First-principles data

- interstitial O in a stack of amorphous SiO2 between TaN(001) electrodes with 4.0 more O per nm², 3.3 Å inside the electrode from interface 1, 8.0×10¹³ per cm²: DFT (r2SCAN) (remark: one site in one model) nearest-neighbor distance of the O atom, to Ta 2.03 Å, Bader charge of the O atom -1.29 e